At the r²SCAN+rVV10 level, the reaction HfCl4 → HfCl3* + Cl* at a full inhibitor layer of aniline (bound by aniline → C6H6N* + ½ H2; 3.9 per nm²), less one molecule per cell, on clean Cu(100) (A = 1.01 nm² per cell) shows a Bader charge of the reacting Cu atom at the transition state of 0.08 e, a Bader charge of the reacting Hf atom at the transition state of 2.41 e and a Bader charge of the reacting Cl atom at the transition state of -0.64 e.